crystal & symmetry & method & energy of formation [eV per atom] \\
\hline
Cr12Co3Ru & Fm-3, no. 202 & r²SCAN & 0.30 \\
BaSrTe2 & R3m & PET-MAD-S 1.6 (machine-learned potential) & -2.06 \\